Calculated properties

When cubic YN (100) grown on cubic PrN (100) is calculated with r2SCAN+rVV10 with HSE06 band edges (remark: 4f levels left out), the valence offset (film less substrate) is 0.403 eV and the conduction offset (film less substrate) is 1.05 eV.